DFT results

- gaseous SiH2(thf)⁺, doublet, cation of: dihydrido(tetrahydrofuran)silicon: ωB97X-D3(BJ) Si(center)–H(ligand) distance 1.481 Å, Si–O interatomic distance 1.763 Å, ∠H–Si–H 116 deg, H–Si–O interatomic angle 102 deg
- gas-phase oxidative-addition TS for RhCl(CO)2 + SiH4 → RhH(SiH3)Cl(CO)2, step 2 of 2 on the singlet surface: ωB97X-D3(BJ) length of the Si–H bond that is cleaved in the reaction 2.44 Å, bond order (Mayer) of the Si–H bond broken on going from reactants to products 0.08, d(Rh–Si) for the bond formed by the reaction 2.30 Å, rhodium-silicon bond order from Mayer analysis for the bond that the reaction forms 0.95, d(Rh–H) for the bond formed by the reaction 1.56 Å, rhodium-hydrogen bond order from Mayer analysis for the bond that the reaction forms 0.84
- second transition state in the aqueous oxidation of the Si-H bond of Si(OSiH3)3-H (a cluster model of silicon's native oxide) by H2O2, 3 further explicit waters, etchant at 1 mol/L, multistep oxidation; at this point: H-O forms, Si-H breaks, O-O breaks and H transfer: B3LYP-D4/C-PCM Si–H distance to the leaving group 1.588 Å, abs(ν_imag) 665 cm^-1
- gaseous SiH3(CH2SiMe3): PBE0-D3(BJ) coordination bond length Si-H, central atom to ligand 1.488 Å, coordination bond length Si-C, central atom to ligand 1.866 Å, q_IAO of the central Si 0.64 e, net atomic charge of the central silicon atom by Bader partitioning 2.72 e
- reaction of SiH(CH3)3 with Si2H6 to form CH3Si(CH3)2SiH3 and SiH4 in the gas phase: ωB97X-D3(BJ) length of the reacting Si–H bond in the first reactant 1.49 Å, Mayer's bond order for the reacting silicon-hydrogen bond in the first-listed reactant 0.94, Hirshfeld charge of Si in the first reactant 0.36 e, length of the reacting Si–Si bond in the second reactant 2.33 Å, Mayer bond order of the reactive silicon–silicon bond in reactant 2 0.95, q(Si) (Hirshfeld, reacting atom of reactant 2) 0.2 e
- intermediate in the aqueous oxidation of the Si-H bond of SiH-H on an edge of a ten-atom cage cut from silicon and capped with H, as on a (100) face (a cluster model of silicon) by peracetic acid, 3 further explicit waters, etchant at 1 mol/L, multistep oxidation; at this point: adduct: B3LYP-D4/C-PCM Si–H distance to the leaving group 1.491 Å, new Si–O bond length 2.021 Å, angle of the new bond relative to the bond to the leaving group 88 deg
- gaseous SiHMe(OEt)⁻, singlet, anion of: ethoxohydrido(methyl)silicon: ωB97X-D3(BJ) Si(center)–H(ligand) distance 1.564 Å, Si(center)–C(ligand) distance 1.957 Å, Si–O interatomic distance 1.751 Å, C–Si–H interatomic angle 95 deg, C–Si–O interatomic angle 101 deg, H–Si–O interatomic angle 97 deg
- third transition state in the aqueous oxidation of the Si-H bond of Si(NH2)3-H (a cluster model of hydrogen-rich nitride or polysilazane) by H2O2, 3 further explicit waters, etchant at 1 mol/L, multistep oxidation; at this point: Si-O forms: B3LYP-D4/C-PCM Si–H distance to the leaving group 1.504 Å, abs(ν_imag) 81 cm^-1, bond-forming Si–O distance 2.338 Å, ∠(incoming group···central atom–leaving group) 89 deg
- second transition state in the aqueous oxidation of the Si-H bond of Si(GeH3)3-H (a cluster model of SiGe) by H2O2, 3 further explicit waters, etchant at 1 mol/L, multistep oxidation; at this point: H-O forms, Si-H breaks and O-O breaks: B3LYP-D4/C-PCM Si–H distance to the leaving group 1.546 Å, abs(ν_imag) 557 cm^-1
- the gas-phase abstraction SiH(CH3)3 + OH → Si(CH3)3 + H2O: ωB97X-D3(BJ) length of the reacting Si–H bond in the first reactant 1.49 Å, Mayer's bond order for the reacting silicon-hydrogen bond in the first-listed reactant 0.94, Hirshfeld charge of Si in the first reactant 0.36 e
- activated complex through which SiH3N(CH3)2 and SiCl4 exchange ligands in the gas phase to form SiH2ClN(CH3)2 and SiHCl3, singlet PES: ωB97X-D3(BJ) r(Si–H) for the bond being formed 1.58 Å, BO_Mayer(Si–H) of the forming bond 0.55
- the transition state of the gas-phase ligand exchange WH2Cp2 + SiH2Cl2 → WHCp2Cl + SiH3Cl, singlet path: ωB97X-D3(BJ) r(Si–H) for the bond being formed 1.49 Å, BO_Mayer(Si–H) of the forming bond 0.69
- reactant-side complex (gas-phase insertion, SiH3CH3 + SiH2 → CH3SiH2SiH3), singlet state: ωB97X-D3(BJ) length of the Si–H bond that is cleaved in the reaction 1.60 Å, bond order (Mayer) of the Si–H bond broken on going from reactants to products 0.55, silicon–silicon distance for the bond formed by the reaction 2.58 Å, Si–Si Mayer bond order (bond formed in the reaction) 0.52, d(Si–H) for the bond formed by the reaction 1.75 Å, silicon-hydrogen bond order from Mayer analysis for the bond that the reaction forms 0.40
- first transition state in the aqueous cleavage of the Si-H bond of Si(SiH3)3-H (a cluster model of silicon) by HF2⁻ with NH4⁺, 3 further explicit waters, etchant at 1 mol/L, its parts already together, associative path; at this point: Si-F forms: B3LYP-D4/C-PCM Si–H distance to the leaving group 1.487 Å, abs(ν_imag) 106 cm^-1, bond-forming Si–F distance 2.162 Å, ∠(incoming group···central atom–leaving group) 80 deg
- intermediate in the aqueous cleavage of the Si-H bond of SiH(GeH3)2-H (a cluster model of SiGe) by HF, 3 further explicit waters, etchant at 1 mol/L, associative path; at this point: adduct: B3LYP-D4/C-PCM Si–H distance to the leaving group 1.487 Å, new Si–F bond length 1.869 Å, angle of the new bond relative to the bond to the leaving group 88 deg
- gaseous SiH(CF3)⁻, doublet, anion of: hydrido(trifluoromethyl)silicon: ωB97X-D3(BJ) Si–H interatomic distance 1.536 Å, Si–C interatomic distance 1.989 Å, C–Si–H interatomic angle 90 deg
- transition state in the aqueous cleavage of the Si-H bond of Si(SiH3)(SnH3)(OH)-H (a cluster model of SiGeSn) by water, 3 further explicit waters, in pure water, direct path with no adduct; at this point: Si-O forms, Si-H breaks and 3 H transfers: B3LYP-D4/C-PCM Si–H distance to the leaving group 1.713 Å, abs(ν_imag) 652 cm^-1, bond-forming Si–O distance 1.702 Å, ∠(incoming group···central atom–leaving group) 85 deg
- first intermediate in the aqueous cleavage of the Si-H bond of Si(GeH3)(OH)2-H (a cluster model of SiGe) by F⁻, 3 further explicit waters, etchant at 1 mol/L, associative path; at this point: adduct: B3LYP-D4/C-PCM Si–H distance to the leaving group 1.491 Å, new Si–F bond length 1.786 Å, angle of the new bond relative to the bond to the leaving group 88 deg
- gaseous (SiH3)2O, name: disiloxane: ωB97X-D3(BJ) Si(center)–H(ligand) distance 1.483 Å, Si(center)–O(ligand) distance 1.638 Å, smallest H-Si-H angle (at the central atom) 109 degrees, largest H-Si-H angle (at the central atom) 110 degrees, smallest H-Si-O angle (at the central atom) 108 degrees, largest H-Si-O angle (at the central atom) 110 degrees
- the third transition state in the aqueous cleavage of the Si-H bond of Si(OSiH3)(SiH3)(OH)-H (a cluster model of silicon with oxygen) by OH⁻, 3 further explicit waters, etchant at 1 mol/L, associative path; at this point: H transfer: B3LYP-D4/C-PCM Si–H distance to the leaving group 3.394 Å, abs(ν_imag) 1031 cm^-1
- gas-phase oxidative-addition TS for W(CO)5 + SiH2Cl2 → WH(SiHCl2)(CO)5, singlet PES: ωB97X-D3(BJ) Si···H separation in the bond undergoing cleavage 1.48 Å, Mayer bond order for the Si-H bond being cleaved 0.89, r(W–Si) for the bond being formed 3.40 Å, BO_Mayer(W–Si) of the forming bond 0.05, r(W–H) for the bond being formed 2.59 Å, BO_Mayer(W–H) of the forming bond 0.04
- first transition state in the aqueous oxidation of the Si-H bond of Si(GeH3)2(OH)-H (a cluster model of SiGe) by peracetic acid, 3 further explicit waters, etchant at 1 mol/L, multistep oxidation; at this point: Si-O forms and 2 H transfers: B3LYP-D4/C-PCM Si–H distance to the leaving group 1.487 Å, abs(ν_imag) 557 cm^-1, bond-forming Si–O distance 2.012 Å, ∠(incoming group···central atom–leaving group) 76 deg
- gaseous SiHEt2⁺, singlet, cation of: diethylhydridosilicon: ωB97X-D3(BJ) Si(center)–H(ligand) distance 1.473 Å, shortest center-to-ligand Si-C distance 1.801 Å, longest centre–ligand distance r_max(Si–C) 1.830 Å, ∠C–Si–C 123 deg, smallest C–Si–H bond angle 117 deg, largest carbon–silicon–hydrogen bond angle 120 deg
- intermediate in the aqueous cleavage of the Si-H bond of SiHF2-H by F⁻, 3 further explicit waters, etchant at 1 mol/L, associative path; at this point: adduct: B3LYP-D4/C-PCM Si–H distance to the leaving group 1.479 Å